DFT results

r²SCAN gives the (001) surface plane of Fe2Ir (No. 12) (t_film = 5.8 Å) a net magnetization of 2.42 μB per atom.
r2SCAN+rVV10 gives the (100) surface plane of FeIr2Rh (No. 139) (t_film = 5.7 Å) a DOS within ~0.2 eV of EF of 1.115 states/eV per atom, a near-EF spin polarization of -15.94 % and a max. atomic spin moment ms of 3.391 Bohr magnetons.
PET-OMat-S (machine-learned potential) predicts that CoNi2Cu (No. 123) has a minimum optical phonon frequency ω_min at the Γ point (imaginary modes negative) of 142.1 cm^-1.
GGA-PBEsol gives the (100) surface plane of TiAgIn (No. 12) (t_film = 14.3 Å) a workfunction of 4.16 eV.